DFT results

With r2SCAN on HSE06 geometries, we obtain for Al-site Ta in wurtzite aluminium nitride (space group P6_3mc) (charge +1, spin 1/2, about Cs symmetry, nucleus: Al with 4 N at 1.87 to 1.91 Å, 3.03 Å from the atom with the most spin) (remark: the sign means little, as η is near 1) a quadrupole coupling constant C_Q(²⁷Al) of 4.55 MHz.